## orthorhombic Cl4RbRe (Cmcm)
r2SCAN+rVV10 results
mh* (∥ a): 2.6 mₑ
effective mass of holes in the c direction: 3.4 mₑ
hole eff. mass (b direction): 26 mₑ

## MoP (P-6m2)
r²SCAN results
absorption cross section per unit volume of a small sphere in water from 400 to 700 nm: 9.6 μm²/μm³
absorption cross section per unit volume of a small sphere in water from 700 to 1350 nm: 7.8 μm²/μm³

## orthorhombic bismuth trifluoride
r2SCAN shifted to the HSE06 gap results
n∞: 1.83
ε∞: 3.35
index of refraction at 589 nm: 1.86
birefringence Δn at long wavelengths: 0.052
optical birefringence at 589 nm: 0.051
reciprocal dispersive power: 39
observed: BiF3 (cubic, Fm-3m): refractive index = 1.74 (at 589 nm)

## rhombohedral AlIrLaZn (R3m)
r²SCAN results
plasma energy: 4.18 eV
r.m.s. Fermi speed: 5.43 ×10⁵ m/s
ρλ: 17.0 ×10⁻¹⁶ Ω m²
lowest plasma frequency ωp: 2.85 eV
maximum plasma frequency: 4.70 eV
ρ × λ (best axis): 13.5 ×10⁻¹⁶ Ω m²

## orthorhombic chromium trioxide (CrO3) (Pmc21)
r2SCAN+rVV10 results
conduction-band effective mass: 1.80 mₑ

## SeO2 (P42/mbc)
r2SCAN+rVV10 shifted to the HSE06 gap results
direct absorption onset at α = 1 μm⁻¹: 5.34 eV
computed absorption threshold measured from the band-gap energy: 0.28 eV
direct absorption onset at α = 10 μm⁻¹: 5.49 eV
absorption coefficient at 589 nm from direct transitions: 0.00 per μm
ideal PCE at 0.5 μm absorber thickness (direct transitions only): 0.0 %

## Fr2RbPuCl6 (Fm-3m)
r2SCAN+rVV10 results
magnetic moment: 0.5 μB/atom

## monoclinic As3PS2Y6 (C2/m)
r²SCAN results
average Bader volume of Y: 15.4 Å^3
average Bader volume of As: 32.5 Å^3
average Bader volume of P: 31.2 Å^3
average Bader volume of S: 28.8 Å^3